formula  space group  case  method  remark  result
indium tin arsenide (In2SnAs)  P63/mmc, No. 194  -  MACE-MPA-0 (machine-learned potential)  -  lowest Γ-point phonon frequency excluding acoustic modes (imaginary reported as negative) 23.22 cm⁻¹
MgZn2O3  P-3m1  +1.6% biaxial strain in the (0001) plane, other dimensions held  r2SCAN meta-GGA  -  total energy per atom referenced to zero strain 6.334 meV per atom; mean in-plane stress σ∥ (positive = tensile) 6.519 GPa
Sc-W compound Sc2W  I4/mmm, No. 139  -  HSE03  -  calculated VBM–CBM gap 0.00 eV
ZrCo5  F-43m  -1.2% uniaxial strain along [111]  DFT (PBEsol)  -  lattice constant a 6.609 angstrom; theoretical density 8.879 g cm⁻³; nearest-neighbor distance averaged over all atoms 2.445 angstrom; minimum first-shell distance around Zr 2.730 angstrom; longest Zr–neighbour distance in the first coordination sphere 2.868 angstrom; average strain perpendicular to the loading direction 0.383 %
TiGe2O6  P-31m  -  RS-DDH  -  calculated VBM–CBM gap 3.80 eV
BSe  R-3m  at 3 GPa  HSE06+D3  -  atomic volume 15.1 Å3/atom
cesium strontium phosphide (CsSrP)  P4/nmm, No. 129  using the CsCaP cell parameters  B3LYP  -  calculated VBM–CBM gap 2.60 eV
Ni9AlSn2  P4/mmm  on the lattice of Pt9AlSn2  r2SCAN meta-GGA  -  nearest-neighbor distance averaged over all atoms 2.731 angstrom; mean distance d_avg of the 12 nearest atoms from the Ni site 2.820 angstrom
Ru-Co-Cu-Al compound RuCoCuAl  P4mm, No. 99  +2.25% shear deformation between [001] and [110]  HSE12s  doubtful: the run may have ended in a false, metastable or unconverged electronic or spin state  magnetic moment per atom 0.68 μ_B/atom
hafnium titanium silicide (HfTi3Si4)  Pmmm, No. 47  -  PET-MAD-S 1.6 (machine-learned potential)  -  atomic volume 15.2 Å3/atom
Pb3C  Cmme  -  r2SCAN+SOC  doubtful: it includes the strain energy of another functional's geometry  E_form 0.89 eV per atom
CuGa2LiS2Se2  C2, No. 5  -  DFT (PBEsol)  -  E_form -0.74 eV per atom